tetragonal Nb2Co2GaBi (space group I-42d, No. 122)
functional: HSE06
theoretical minimum vertical band gap: 1.328 eV
harmonic average of the effective mass of holes over crystal directions: 0.716 m₀
G_Hill: 87.32 GPa
E_Hill: 224.0 GPa
elastic stiffness constant C11: 314.9 GPa
elastic stiffness constant C12: 104.4 GPa

monoclinic ZnCdSn4O6 (space group Pm, No. 6), P = 5 GPa
functional: r2SCAN
conduction-band effective mass: 0.46 m₀

orthorhombic HMnOI (space group Pmc21, No. 26)
functional: r2SCAN
longest I–neighbour distance in the first coordination sphere: 2.973 Å

rhombohedral Li7TaO6 (space group R3, No. 146)
functional: HSE06
V/N: 9.1 Å³/atom

rhombohedral In2Ga2Al3P7 (space group R3m, No. 160)
functional: PET-MAD-S 1.6 (machine-learned potential)
elastic stiffness constant C44: 36.93 GPa
Hill-averaged Poisson ratio: 0.265
Vickers hardness predicted by an empirical model: 6.298 GPa
longitudinal sound speed in the polycrystalline material: 6.003 km/s
transverse elastic wave velocity in the polycrystal: 3.396 km/s
Debye temperature derived from elastic moduli: 402.1 K

tetragonal Ta8Si (space group I4/mmm, No. 139)
functional: r2SCAN+SOC
ΔE_f: -0.10 eV/atom

SnPb2TeO4Br2 (space group Amm2)
functional: HSE06
theoretical minimum vertical band gap: 2.479 eV
harmonic average of the effective mass of holes over crystal directions: 1.130 m₀

orthorhombic Nb2Ni5Pd5 (space group Pmmm, No. 47)
functional: PBEsol
near-Fermi-level density of states (DOS, window half-width ≈ 0.4 eV): 0.828 states/eV per atom

monoclinic SrSnSb2O8 (space group C2/m, No. 12)
functional: r2SCAN
theoretical VBM–CBM gap: 2.17 eV

MgPd2Zn (space group Fm-3m)
functional: rMS-RPBEl
ΔE_f: -0.64 eV/atom

orthorhombic Cr3Fe (space group Cmcm, No. 63), -0.8% (001) biaxial strain
functional: PET-OMat-S (machine-learned potential)
strain-induced change in total energy: 1.640 meV per atom
mean in-plane normal stress in the tension-positive convention: -2.896 GPa

1T-TiS2, shear strain of +1.5% between the [1-100] and [11-20] directions
functional: LDA
near-Fermi-level density of states (DOS, window half-width ≈ 0.2 eV): 0.224 states/eV per atom
mean Fermi speed: 3.731 10⁵ m/s
strain-induced change in total energy: 0.773 meV per atom
shear stress component: 0.955 GPa

tetragonal AgCuHgGeS4 (space group I-4, No. 82)
functional: r2SCAN
ΔE_f: -0.34 eV/atom

hexagonal YRu (space group P63/mmc, No. 194)
functional: PBEsol
near-Fermi-level density of states (DOS, window half-width ≈ 0.2 eV): 0.411 states/eV per atom
mean Fermi speed: 6.761 10⁵ m/s
G_Hill: 40.58 GPa
E_Hill: 108.2 GPa
ΔE relative to the CsCl-type structure: 49.26 meV per atom
Hill-averaged Poisson ratio: 0.333

rhombohedral Mg2ScVO6 (space group R3, No. 146)
functional: WC
remark: doubtful
harmonic average of the effective mass of holes over crystal directions: 3.304 m₀

monoclinic SrNiPt3S5O3 (space group Cm, No. 8)
functional: HISS
net spin moment: 0.15 μ_B/atom